Simulation summary

Compound & Symmetry & Case & Theory & Remark & Result \\
\hline
Sc2InGaN4 & P21/m & (010) surface, 6.3 Å film & PET-MAD-S 1.6 (machine-learned potential) & - & surface energy 2.1 J/m² \\
In2Ga2PAs3 & R3m, No. 160 & Ge replacing As (next to 1 Ga and 3 In), Ge doping level: 16.7% & r2SCAN & - & calculated energy of the lowest unoccupied state relative to the highest occupied state 0.000 eV \\
GaAl2N3 & Cmc2_1, No. 36 & neutral antisite Ga on the N sublattice (next to 1 Al and 3 Ga), supercell size: 24 atoms & PBEsol & doubtful: the moment doesn't fit the electron count, so bands are partly filled on this k-mesh & net spin magnetisation per cell 0.917 μ_B; maximum local spin moment 0.241 μ_B \\
ScAlO3 & R32, No. 155 & Ga replacing Al, 1 in every 8 substituted & r2SCAN & - & lattice parameter along the a axis 5.086 angstrom; c-axis length 13.63 angstrom; mean dopant–neighbour distance over the 6 closest atoms 2.018 angstrom; ΔV_atom/V_atom 0.798 % \\